Hg2STe in P3m1, on the lattice of Cd2STe
functional: LDA
computed Eg: 0.0 eV

tungsten digermanide (WGe2) in I4/mmm, no. 139
functional: HISS+SOC
computed Eg: 0.0 eV

L12 Fe3Ge
functional: r2SCAN
computed Eg: 0.0 eV

PbAgBaNaSe4 in I-4, no. 82
functional: HSE06
computed Eg: 1.1 eV

SnCdLi2S3Se in Cm, no. 8
functional: HSE06
computed Eg: 2.7 eV

AuIn3As2Te2 in P-4m2, at 4 GPa
functional: r2SCAN
computed Eg: 0.0 eV

SbAsO2F2 in P1, no. 1
functional: r2SCAN+D3(BJ)
computed Eg: 4.1 eV

NiCu3 in Pmmm
functional: vdW-DF
computed Eg: 0.0 eV
experiment: Cu0.75Ni0.25 (alloy, Fm-3m): band gap 0 eV (metallic, no gap)

MgCo6P4 in P-6m2
functional: HSE06
computed Eg: 0.0 eV

Pd3Te2 in R32, no. 155
functional: HISS
computed Eg: 0.0 eV

Al2ScN3 in I-4m2, no. 119, at 5 GPa
functional: DD-r2SCANH
computed Eg: 4.1 eV

NiPdSb in F-43m, no. 216
functional: HSE06
computed Eg: 0.0 eV

Co2PtNi5 in I4/mmm, no. 139
functional: LDA (VWN)
computed Eg: 0.0 eV

Ru3Nb2Mo in P4/mmm, no. 123
functional: HSEsol
computed Eg: 0.0 eV

IrSrF6 in R-3, no. 148
functional: HISS
remark: doubtful
computed Eg: 3.3 eV

FeAu7 in Fm-3m
functional: HSE06
remark: not the ground state
computed Eg: 0.0 eV